DFT results

amorphous Si3N4 with surface densities of 4.3 NH2 and 4.3 NH per nm², reaction [C5H9O2]* + Mo(CO)6 → [C5H9O2]Mo(CO)5* + CO at a full inhibitor layer of pivalic acid (bound by tBuCOOH + NH2* → C5H9O2* + NH3; 3.4 per nm²), less one molecule per cell,, 1.16 nm² periodic slab, gas held at 10 Pa; transition-state theory on ωB97M-V//r²SCAN+rVV10 (remark: not checked against measurements; its edge-sharing tetrahedra may be unusually reactive; one patch of a glass that a learned potential made; the slab has a lower form; with estimated vibrations); log10 of net reaction events per site per second at 150 °C, disregarding competing reactions -8.4; log10 of net reaction events per site per second at 250 °C, disregarding competing reactions -6.8; log10 of net reaction events per site per second at 350 °C, disregarding competing reactions -5.7
amorphous SiO2 with 4.1 OH per nm², reaction O-H* + Si(nPr)Cl3 → O-Si(nPr)Cl2* + HCl (Si(nPr)Cl3 = trichloro(propyl)silane), 1.45 nm² cell, gas at 10 Pa; transition-state theory on rev-vdW-DF2//r²SCAN+rVV10 (remark: this method missed its lab check on sticking probabilities; one patch of a glass that a learned potential made; the slab has a lower form); log10 of net reaction events per site per second at 150 °C, disregarding competing reactions -9.3; log10 of net reaction events per site per second at 250 °C, disregarding competing reactions -8.0; log10 of net reaction events per site per second at 350 °C, disregarding competing reactions -7.0; log10 of net reaction events per site per second at 450 °C, disregarding competing reactions -6.3
bare Ru(0001) surface, reaction C5H7O2* + NH3 → Hacac + NH2* at a full inhibitor layer of acetylacetone (enol) (bound by Hacac → C5H7O2* + ½ H2; 2.5 per nm²), 1.57 nm² periodic slab, gas held at 10 Pa; transition-state theory on r²SCAN+rVV10 (remark: this method missed its lab check on layers' densities and losses; a higher saddle may lie on the way; the loss may only thin the layer); log10 of net reaction events per site per second at 150 °C, disregarding competing reactions -6.6; log10 of net reaction events per site per second at 250 °C, disregarding competing reactions -5.1; log10 of net reaction events per site per second at 350 °C, disregarding competing reactions -4.0; log10 of net reaction events per site per second at 450 °C, disregarding competing reactions -3.3
bare W(110) surface, reaction SiMe2(nOct)(NMe2) → SiC11H26N* + CH3* (SiMe2(nOct)(NMe2) = (dimethylamino)dimethyl(octyl)silane), 1.48 nm² periodic slab, gas held at 10 Pa; transition-state theory on r²SCAN+rVV10 (remark: this method missed its lab check on sticking probabilities; crowded by its periodic images; with estimated vibrations); log10 of net reaction events per site per second at 150 °C, disregarding competing reactions 4.2; log10 of net reaction events per site per second at 250 °C, disregarding competing reactions 4.2; log10 of net reaction events per site per second at 350 °C, disregarding competing reactions 4.2; log10 of net reaction events per site per second at 450 °C, disregarding competing reactions 4.1
p(2×2) asymmetric-dimer structure of clean Ge(100), reaction SiH3Cl → SiH3* + Cl*, 1.28 nm² periodic slab, gas held at 10 Pa; transition-state theory on rev-vdW-DF2//r²SCAN+rVV10 (remark: this method missed its lab check on sticking probabilities; a by-product's leaving isn't counted; a lower path may exist; the product can fall back, so it assumes a further step that takes 1 s); log10 of net reaction events per site per second at 150 °C, disregarding competing reactions 0.5; log10 of net reaction events per site per second at 250 °C, disregarding competing reactions -1.2; log10 of net reaction events per site per second at 350 °C, disregarding competing reactions -2.7; log10 of net reaction events per site per second at 450 °C, disregarding competing reactions -3.8
bare Cu(111), reaction Ru(tmm)(CO)3 → Ru(CO)3* + tmm* (Ru(tmm)(CO)3 = tricarbonyl(trimethylenemethane)ruthenium) at a full inhibitor layer of CF3COOH (bound by CF3COOH → C2O2F3* + ½ H2; 6.1 per nm²), 1.48 nm² cell, gas at 10 Pa; transition-state theory on rev-vdW-DF2//r²SCAN+rVV10 (remark: not checked against measurements; a surface atom is drawn up, over an unknown barrier; from a constrained structure, not a true saddle; the final products' energy is unknown; with estimated vibrations); log10 of net reaction events per site per second at 150 °C, disregarding competing reactions -37.6; log10 of net reaction events per site per second at 250 °C, disregarding competing reactions -30.5; log10 of net reaction events per site per second at 350 °C, disregarding competing reactions -25.6
amorphous HfO2 with 6.7 OH per nm², reaction [C5H9O2]* + Hf(NMe2)4 → NMe2* + [C5H9O2]Hf(NMe2)3* (Hf(NMe2)4 = tetrakis(dimethylamido)hafnium) at a full inhibitor layer of pivalic acid (bound by tBuCOOH + OH* → C5H9O2* + H2O; 3.3 per nm²), less one molecule per cell,, 1.19 nm² cell, gas at 10 Pa; transition-state theory on ωB97M-V//r²SCAN+rVV10 (remark: not checked against measurements; from a constrained structure, not a true saddle; in the adsorbed product the ligand only bridges to the surface; one patch of a glass that a learned potential made; the product can fall back, so it assumes a further step that takes 1 s; with estimated vibrations); log10 of net reaction events per site per second at 150 °C, disregarding competing reactions -14.0; log10 of net reaction events per site per second at 250 °C, disregarding competing reactions -15.3; log10 of net reaction events per site per second at 350 °C, disregarding competing reactions -16.2
clean (100)-oriented TiN surface, reaction PhSH → SPh* + H* (by S-H scission, on the surface's metal atoms; PhSH = benzenethiol), 1.16 nm² periodic slab, gas held at 10 Pa; transition-state theory on r²SCAN+rVV10 (remark: this method missed its lab check on sticking probabilities; a structure isn't fully relaxed; assumes that the H is carried off; with estimated vibrations); log10 of net reaction events per site per second at 150 °C, disregarding competing reactions 4.4; log10 of net reaction events per site per second at 250 °C, disregarding competing reactions 4.3; log10 of net reaction events per site per second at 350 °C, disregarding competing reactions 4.3; log10 of net reaction events per site per second at 450 °C, disregarding competing reactions 4.3
bare Mo(110) surface, reaction AcOH → C2H3O* + O* + H* (in which further bonds part too; AcOH = acetic acid), 1.12 nm² periodic slab, gas held at 10 Pa; transition-state theory on r²SCAN+rVV10 (remark: this method missed its lab check on sticking probabilities; other bonds change too; the adsorbed molecule has a nearly broken bond); log10 of net reaction events per site per second at 150 °C, disregarding competing reactions 4.5; log10 of net reaction events per site per second at 250 °C, disregarding competing reactions 4.5; log10 of net reaction events per site per second at 350 °C, disregarding competing reactions 4.4; log10 of net reaction events per site per second at 450 °C, disregarding competing reactions 4.4
AlN(0001), with NH2 on three in four of the top Al atoms and NH3 on the rest, reaction N-H* + MoCl5 → N-MoCl4* + HCl, 1.00 nm² cell, gas at 10 Pa; transition-state theory on optB88-vdW//r²SCAN+rVV10 (remark: r2SCAN+rVV10 missed its lab check on sticking probabilities; a lower path may exist; a proton moves first, over the path's highest saddle; includes a surface proton's move; other bonds change too; the polar slab has an unscreened field); log10 of net reaction events per site per second at 150 °C, disregarding competing reactions 1.9; log10 of net reaction events per site per second at 250 °C, disregarding competing reactions 1.3; log10 of net reaction events per site per second at 350 °C, disregarding competing reactions 0.9; log10 of net reaction events per site per second at 450 °C, disregarding competing reactions 0.6
a-TiO2 with a surface OH coverage of 4.1 per nm², reaction O-[C3H9Si]* + MoO2Cl2 → O-MoOCl2(O[C3H9Si])* at a full inhibitor layer of (dimethylamino)trimethylsilane (bound by SiMe3(NMe2) + H* → SiC3H9* + C2H7N; 3.4 per nm²), less one molecule per cell,, 1.46 nm² periodic slab, gas held at 10 Pa; transition-state theory on r²SCAN+rVV10 (remark: not checked against measurements; one patch of a glass that a learned potential made; the product can fall back, so it assumes a further step that takes 1 s; with estimated vibrations); log10 of net reaction events per site per second at 250 °C, disregarding competing reactions -8.7; log10 of net reaction events per site per second at 400 °C, disregarding competing reactions -7.9; log10 of net reaction events per site per second at 550 °C, disregarding competing reactions -9.0
a-Al2O3 with a surface OH coverage of 7.2 per nm², reaction MeSH → SMe* + H* (by S-H scission; MeSH = methanethiol), 1.11 nm² periodic slab, gas held at 10 Pa; transition-state theory on HSE06-D3(BJ)//r²SCAN+rVV10 (remark: r2SCAN+rVV10 missed its lab check on sticking probabilities; one patch of a glass that a learned potential made; the product can fall back, so it assumes a further step that takes 1 s; the slab has a lower form; with estimated vibrations); log10 of net reaction events per site per second at 150 °C, disregarding competing reactions -8.3; log10 of net reaction events per site per second at 250 °C, disregarding competing reactions -9.0; log10 of net reaction events per site per second at 350 °C, disregarding competing reactions -9.5; log10 of net reaction events per site per second at 450 °C, disregarding competing reactions -9.9
dimerized Si(100)-(2×1) surface saturated with one H atom per dimer atom, reaction Si-H* + SiHCl3 → Si-SiHCl2* + HCl, 1.18 nm² periodic slab, gas held at 10 Pa; transition-state theory on HSE06-D3(BJ)//r²SCAN+rVV10 (remark: r2SCAN+rVV10 missed its lab check on sticking probabilities; with estimated vibrations); log10 of net reaction events per site per second at 150 °C, disregarding competing reactions -17.0; log10 of net reaction events per site per second at 250 °C, disregarding competing reactions -13.7; log10 of net reaction events per site per second at 350 °C, disregarding competing reactions -11.4; log10 of net reaction events per site per second at 450 °C, disregarding competing reactions -9.7
model native oxide of Mo: a-MoO3, 4.1 OH nm⁻², reaction Hf(NO3)4 → Hf(NO3)3* + NO3*, 1.46 nm² periodic slab, gas held at 10 Pa; transition-state theory on optB88-vdW//r²SCAN+rVV10 (remark: r2SCAN+rVV10 missed its lab check on sticking probabilities; a higher saddle may lie on the way; an unconfirmed saddle; an upper limit; one patch of a glass that a learned potential made; other bonds change too; the product can fall back, so it assumes a further step that takes 1 s; with estimated vibrations); log10 of net reaction events per site per second at 150 °C, disregarding competing reactions -15.0; log10 of net reaction events per site per second at 250 °C, disregarding competing reactions -14.9; log10 of net reaction events per site per second at 350 °C, disregarding competing reactions -14.9; log10 of net reaction events per site per second at 450 °C, disregarding competing reactions -14.8
hydroxylated m-ZrO2(-111) with 4.5 bridging OH/nm², reaction O-H* + Ru(tmm)(CO)3 → O-Ru(CO)3(tmm·H)* (Ru(tmm)(CO)3 = tricarbonyl(trimethylenemethane)ruthenium) at a full inhibitor layer of butanethiol (bound by BuSH + OH* → C4H9S* + H2O; 3.0 per nm²), less one molecule per cell,, 1.33 nm² periodic slab, gas held at 10 Pa; transition-state theory on HSE06-D3(BJ)//r²SCAN+rVV10 (remark: not checked against measurements; an unconfirmed saddle; other bonds change too; the product can fall back, so it assumes a further step that takes 1 s; with estimated vibrations); log10 of net reaction events per site per second at 150 °C, disregarding competing reactions -11.1; log10 of net reaction events per site per second at 250 °C, disregarding competing reactions -11.6; log10 of net reaction events per site per second at 350 °C, disregarding competing reactions -11.9
Si0.5Ge0.5(100)-(2×1) slab with one H adsorbed on each atom of the surface dimers, reaction Si-H* + PH3 → Si-PH2* + H2, 1.22 nm² periodic slab, gas held at 10 Pa; transition-state theory on r²SCAN+rVV10 (remark: this method missed its lab check on sticking probabilities; one random arrangement of the alloy; with estimated vibrations); log10 of net reaction events per site per second at 150 °C, disregarding competing reactions -21.0; log10 of net reaction events per site per second at 250 °C, disregarding competing reactions -16.7; log10 of net reaction events per site per second at 350 °C, disregarding competing reactions -13.8; log10 of net reaction events per site per second at 450 °C, disregarding competing reactions -11.7
clean C54-TiSi2(001) surface, reaction MoCl5 → MoCl4* + Cl* at a full inhibitor layer of acetylacetone (enol) (bound by Hacac → C5H7O2* + H*; 2.6 per nm²), less one molecule per cell,, 1.57 nm² periodic slab, gas held at 10 Pa; transition-state theory on rev-vdW-DF2//r²SCAN+rVV10 (remark: not checked against measurements; from a constrained structure, not a true saddle; other bonds change too; the inhibitors move aside, over an unknown barrier; the product can fall back, so it assumes a further step that takes 1 s; the slab has a lower form; with estimated vibrations); log10 of net reaction events per site per second at 250 °C, disregarding competing reactions 4.1; log10 of net reaction events per site per second at 400 °C, disregarding competing reactions 3.8; log10 of net reaction events per site per second at 550 °C, disregarding competing reactions 3.6